First-principles data

At the r2SCAN+rVV10 level, a free-standing (100) slab of polar orthorhombic (Pca21) ZrO$_{2}$ with 6 cation layers (bare 1×2 slab, polar axis along c) (remark: not checked against measurements) shows a polar displacement in the film's middle as a share of the bulk's (along the bulk's direction) of 78 %, a polar displacement of the cations relative to the anions in the film's middle (in-plane magnitude) of 0.226 Å and a polar displacement of the cations relative to the anions in the film's middle (out-of-plane magnitude) of 0.000 Å.

At the r2SCAN+rVV10 level, a free-standing (100) slab of polar orthorhombic (Pca21) Hf$_{0.5}$Zr$_{0.5}$O$_{2}$ with 6 cation layers ([001] polar axis, layer-by-layer Hf/Zr ordering, peroxide-type O adsorption on both faces (1 added O per face per 26 Å²)) (remark: not checked against measurements) shows a polar displacement in the film's middle as a share of the bulk's (along the bulk's direction) of 85 %, a polar displacement of the cations relative to the anions in the film's middle (in-plane magnitude) of 0.246 Å and a polar displacement of the cations relative to the anions in the film's middle (toward the positive face) of 0.006 Å.

According to r2SCAN+rVV10, a free-standing (001) slab of polar orthorhombic (Pca21) HfO$_{2}$ with 12 cation layers (polar axis [001], positive face: F⁻ added, negative face: O → F, 1 each per 26 Å²) (remark: not checked against measurements) has a polar displacement in the film's middle as a share of the bulk's (along the bulk's direction) of 109 %, a polar displacement of the cations relative to the anions in the film's middle (in-plane magnitude) of 0.002 Å and a polar displacement of the cations relative to the anions in the film's middle (toward the positive face) of 0.312 Å.